Computed values

formula; space group; system; theory; remark; result
Zr8C4O; P-4m2, #115; -; r2SCAN meta-GGA; -; formation enthalpy -1.1 eV/atom
Fe4CoPd2Ni; I4/mmm, #139; +2.4% biaxial strain in the (001) plane; EAM (force field); -; "strain energy per atom 3.945 meV atom⁻¹; mean in-plane normal stress in the tension-positive convention 1.725 GPa"
Cu4SiGeS6; P1, #1; -; AM05; -; volume 18 Å3/atom
Ba2Ag4CuGe3; P-4m2, #115; +0.5% biaxial strain in the (001) plane; DFT (PBEsol); -; "strain energy per atom 0.300 meV atom⁻¹; mean in-plane normal stress in the tension-positive convention 0.446 GPa"
Cr2SbTe6; P-31m, #162; -; r2SCAN+rVV10; -; formation enthalpy -0.3 eV/atom
In3GaN3Sb; P3m1, #156; +1% uniaxial strain along [0001]; rev-vdW-DF2; -; volume 19 Å3/atom
Ba2In7Sn; P-4m2; at 0.5 GPa; r2SCAN meta-GGA; -; "a-axis lattice constant 5.060 angstrom; c 11.83 angstrom; density 6.564 g/cm3; mean NN distance 3.083 angstrom; minimum distance from Ba to its nearest neighbors 3.845 angstrom; maximum distance from Ba to its first-shell neighbors 3.896 angstrom"
SrCrPO2; P4/mmm; at 4 GPa; PBEsol+DMFT; -; "largest paramagnetic-state d-shell local moment at long times 1.578 μB; maximum instantaneous local moment of a d shell 2.310 μB; ratio of the quasiparticle effective mass to the band mass 3.090"
BaSr3SeTe3; Amm2, #38; +1% biaxial strain in the (010) plane; GLLB-SC; -; calculated band-gap energy 3.5 eV
Mn2CoCd; F-43m, #216; -; HSE12; not the ground state; maximum local spin moment 4.228 μB
NaAlSe2; I-42d, #122; -; GW (G0W0 from HSE06); -; calculated direct band gap 4.495 eV
ferric arsenate (FeAsO4); C2, #5; -; LC-ωPBE; -; calculated band-gap energy 9.9 eV
CoZrO3; R-3; -; r2SCAN meta-GGA; -; effective mass of electrons 2.32 m_0
Pb2Mg2SeTe3; P-4m2; -; r2SCAN meta-GGA; -; formation enthalpy -0.7 eV/atom
ferric phosphate (FePO4); I4_1/a, #88; at 6 GPa; HSE06 hybrid DFT; -; calculated band-gap energy 3.2 eV
YNbSe4; I41/a; -; evGW0@r2SCAN; -; calculated band-gap energy 1.4 eV
Co4CuSn5; P4/mmm, #123; -; PET-OMat-S (machine-learned potential); -; volume 16 Å3/atom
Cu2CdSiSe2Te2; Fmm2, #42; -; HSE06 hybrid DFT; -; formation enthalpy -0.4 eV/atom
Hg2Zn4SSe5; Cm, #8; -; HSE06 hybrid DFT; -; average of the 4 shortest interatomic distances from the Hg site 2.619 angstrom
Li2CdPbO4; Imma, #74; Imma order with 62% unlike pairs; DFT (PBEsol); -; "DOS near E_F (about ±0.4 eV) 0.369 states/eV per atom; E − E(P2/m ordering) 97.06 meV atom⁻¹"
Ni6Ag2Sn4BiSb; P1, #1; -; N12; doubtful: it includes the strain energy of another functional's geometry; formation enthalpy -0.2 eV/atom
Sc2FeAl4Si2; I4/mmm, #139; -; MS-PBEl; -; DOS near E_F (about ±0.2 eV) 0.442 states/eV per atom
La3Cu3Sb4; I-43d, #220; +1.5% biaxial strain in the (110) plane, other dimensions held; PET-OMat-S (machine-learned potential); -; "strain energy per atom 5.371 meV atom⁻¹; mean in-plane normal stress in the tension-positive convention 2.278 GPa"
OsInO4; P2_1/c, #14; -; HSE06 hybrid DFT; doubtful: the run may have ended in a false, metastable or unconverged electronic or spin state; maximum local spin moment 0.764 μB